First-principles data

AlB2-type BaGa₂ (space group No. 191) | DFT-r2SCAN (remark: doubtful) | mean Fermi speed 3.577 10⁵ m/s
K2BiSbO4 (space group C2) | AFQMC | cohesive energy of the solid 3.836 eV atom⁻¹
HgMnF₆ (space group No. 12) | SCAN+rVV10 | ΔH_f -2.27 eV atom⁻¹
K3TeO3F3 (space group R3), -3% biaxial strain in the (0001) plane | MS2 | theoretical min. direct gap 3.477 eV